Computed values

MnCl (space group Pm-3m)
functional: r2SCANh
E_form: -0.36 eV atom⁻¹

MnNiAl (space group I4mm)
functional: r2SCAN
E_form: -0.37 eV atom⁻¹

MnNiAs (space group P42/mmc)
functional: r2SCAN
E_form: -0.24 eV atom⁻¹

aluminium orthoborate (space group P213)
functional: r2SCAN
E_form: -2.79 eV atom⁻¹

Mn2PtTe (space group Cmme)
functional: r2SCAN
E_form: -0.59 eV atom⁻¹

ZnTh(BO3)2 (space group P-4n2)
functional: LDA
E_form: -2.92 eV atom⁻¹

α-manganese monoarsenide
functional: r2SCAN
E_form: -0.45 eV atom⁻¹
lab value: formation enthalpy -56.9 kJ/mol (298.15 K)

Mn6NiZnSn (space group P3m1)
functional: r2SCAN
E_form: -0.08 eV atom⁻¹

LiCa4SbAs2O (space group I4/mcm)
functional: r2SCAN+rVV10
E_form: -1.64 eV atom⁻¹

BaLuMgO2(BO3) (space group P4bm)
functional: r2SCAN
E_form: -3.15 eV atom⁻¹

Y2CBr (space group P63/mmc)
functional: r2SCAN
E_form: -1.16 eV atom⁻¹

Co7Si3 (space group R-3m)
functional: r2SCAN
E_form: -0.27 eV atom⁻¹

NdCr2AsO (space group I41/amd)
functional: BEEF-vdW
E_form: -1.31 eV atom⁻¹

Ca2NBr (space group R-3m)
functional: r2SCAN
E_form: -1.65 eV atom⁻¹

Mn2Co13Be3Si2 (space group I4/mmm)
functional: r2SCAN
E_form: -0.23 eV atom⁻¹

Cr2Al (space group I4/mmm)
functional: r2SCAN
E_form: -0.15 eV atom⁻¹
lab value: formation enthalpy -32.7 kJ/mol, or -0.113 eV/atom (C11)